* ZrMoCSi in R3m, no. 160: LAK near-Fermi-level density of states (DOS, window half-width ≈ 0.2 eV) 0.263 states/eV per atom, average vF 3.112 10⁵ m/s
* Cr2FeRuN in P4/mmm, at 3 GPa: PBE near-Fermi-level density of states (DOS, window half-width ≈ 0.2 eV) 1.246 states/eV per atom
* PtNi3Al4 in R3, no. 146, +1% [0001] uniaxial strain: PBEsol near-Fermi-level density of states (DOS, window half-width ≈ 0.2 eV) 0.260 states/eV per atom, strain energy 0.757 meV per atom, uniaxial stress (tension positive) 1.936 GPa
* VNiSi in F-43m, no. 216: PBE+SOC near-Fermi-level density of states (DOS, window half-width ≈ 0.2 eV) 1.340 states/eV per atom, average vF 1.334 10⁵ m/s, largest atomic spin magnetic moment 0.738 Bohr magnetons